DFT results

CuOsF6 in P-1 was studied in HSE, where its formation energy equals -1.82 eV/atom. In experiments on In2O3 (bixbyite, Ia-3), the formation enthalpy is -926 kJ/mol. Within r²SCAN, indium(III) oxide in Pnma is found to have a formation energy of -1.63 eV/atom. Nb1 O2 V1 in R$\bar{3}$m was studied in r²SCAN, where its formation energy equals -2.19 eV/atom. RBBF in R32 was studied in r²SCAN, where its formation energy equals -3.04 eV/atom. Cd1 Te4 Zn3 in P$\bar{4}$3m was studied in HSE, where its formation energy equals -0.60 eV/atom. monoclinic Na3YCl6 in P21/c was studied in r²SCAN, where its formation energy equals -2.31 eV/atom. B4 Ca1 Ir4 Mg1 in F222 was studied in r²SCAN, where its formation energy equals -0.63 eV/atom. Bi2Th3O8I2 in I4/mmm was studied in r2SCAN+rVV10, where its formation energy equals -2.97 eV/atom. Co3 N1 Te1 in Fd$\bar{3}$m was studied in GGA-PBEsol, where its formation energy equals -0.11 eV/atom. La1 O4 Pd2 in I4$_{1}$/a was studied in r²SCAN, where its formation energy equals -1.77 eV/atom. Cs1 F6 Ir1 in I$\bar{4}$m2 was studied in r²SCAN, where its formation energy equals -2.13 eV/atom. Within r²SCAN, B2 Ba1 O8 Si2 in P$\bar{3}$ is found to have a formation energy of -2.99 eV/atom. Within r2SCAN+rVV10, Cl6 Hf1 In2 in Fm$\bar{3}$m is found to have a formation energy of -1.71 eV/atom. Ac2 O6 Ti1 Zn1 in Fm$\bar{3}$m was studied in r²SCAN, where its formation energy equals -3.25 eV/atom. When Cu(IO3)2 (phase not stated) is measured, the formation enthalpy is -389.5 kJ/mol (298 K). Cu(IO3)2 in P21 was studied in r2SCAN+D4, where its formation energy equals -0.43 eV/atom. Cu2 K1 O4 V1 in I$\bar{4}$2m (non-spin-polarized) was studied in r²SCAN, where its formation energy equals -1.68 eV/atom. F1 Fe5 O7 in Cm was studied in r2SCAN+U, where its formation energy equals -1.71 eV/atom. Within r2SCAN+rVV10, Cs3 Na1 O18 Pb8 in P6$_{3}$/mmc is found to have a formation energy of -1.16 eV/atom. Within r²SCAN, O6 Ra1 Sr2 Te1 in I$\bar{4}$ is found to have a formation energy of -2.50 eV/atom. Co4 Cu3 Gd12 in Immm was studied in r²SCAN, where its formation energy equals -0.04 eV/atom. Within r2SCAN+rVV10, As1 S4 Tl3 in I$\bar{4}$3m is found to have a formation energy of -0.33 eV/atom. AgTaO3 in R-3c was studied in HSE, where its formation energy equals -2.09 eV/atom. Within r²SCAN, Ga1 Li2 Nd1 in Fm$\bar{3}$m is found to have a formation energy of -0.33 eV/atom. Within r²SCAN, B1 C1 Re3 in Cmcm is found to have a formation energy of 0.12 eV/atom. Within r²SCAN, Au1 Li1 O1 in I4/mmm is found to have a formation energy of -1.07 eV/atom. Ag2 Na2 S4 Si1 in Fddd was studied in r2SCAN+rVV10, where its formation energy equals -0.80 eV/atom. Within r²SCAN, Ga1 O8 Se2 Tl1 in P321 is found to have a formation energy of -0.97 eV/atom. RaZnBi2 in I4/mmm was studied in r2SCAN+rVV10, where its formation energy equals -0.55 eV/atom. K2 Mn1 O2 in I4/mmm was studied in r2SCAN+U, where its formation energy equals -1.50 eV/atom. Ba2 F6 Mg1 in I4/mmm was studied in HSE, where its formation energy equals -3.90 eV/atom. Within r²SCAN, NaNb3O8 in Pccm is found to have a formation energy of -2.73 eV/atom. Cs2SrPt2 in Ibam was studied in GGA-PBE, where its formation energy equals -0.19 eV/atom.